Calculated properties

compound, symmetry, functional, result
K2ZrNb6Cl18, R-3, r2SCAN, atomic volume 23.6 A^3/atom
Fe₂Ni₃Rh₃ intermetallic, Pmmm, r2SCAN + spin-orbit coupling, MCA constant 0.90 MJ/m³; anisotropy energy E_ani 0.11 meV per magnetic atom; μ₀H_K 1.8 T; magnetic hardness parameter 0.83; BH_max limit 323 kJ/m³; spin-only saturation magnetization μ₀M_s 1.27 T
RbAuO (rubidium gold oxide), I4/mmm, r2SCAN, ΔE(VB1–VB2) 0.66 eV
BaSr₂Pt intermetallic, Cc, r2SCAN, mean Bader atomic volume of barium 41.2 Å^3; mean Bader atomic volume of strontium 40.3 Å^3; mean Bader atomic volume of platinum 58.8 Å^3